Computed values

| Compound | Symmetry | System | Theory | Remark | Result |
|---|---|---|---|---|---|
| ordered Ga0.25Al0.75P | P-43m | ruthenium-on-aluminum substitution, an ordered alloy | HSE06 | - | shortest Ru–P bond length, q = +1 2.27 Å; Ru displacement from the ideal lattice site, charge state +1 0.02 Å; shortest Ru–P bond length, q = 0 2.29 Å; Ru displacement from the ideal lattice site, charge state 0 0.09 Å; shortest Ru–P bond length, q = -2 2.34 Å; Ru displacement from the ideal lattice site, charge state -2 0.00 Å |
| ordered Ga0.75Al0.25P | P-43m | ruthenium-on-aluminum substitution, an ordered alloy | r2SCAN | this charge state isn't settled | shortest Ru–P bond length, q = -1 2.30 Å; Ru displacement from the ideal lattice site, charge state -1 0.01 Å |